Within r2SCAN, MoOS3Sr2 (space group No. 7) is found to have a volume of 21.4 Å³/atom.